Calculated properties

DFT (PBE) predicts that ordered Li2Se0.5S0.5 (P4/mmm, No. 123) has a formation energy referenced to the Fm-3m phases of Li2S and Li2Se of 6.543 meV per atom.